formula & space group & theory & incompressibility [GPa] & observed \\
\hline
Ag & Fm$\bar{3}$m & DFT (LDA) & 139 & bulk modulus 104 GPa (300 K) \\